{"compound": "adsorbed XeF2 on alpha-quartz SiO2(0001), 9.7 geminal SiOH/nm²", "system": "molecular adsorbate, areal density 0.70 nm⁻²", "method": "RPBE-D3//r²SCAN+rVV10", "remark": "the same calculation in r2SCAN+rVV10 missed its lab check", "adsorption energy (negative if bound) [eV]": -0.23}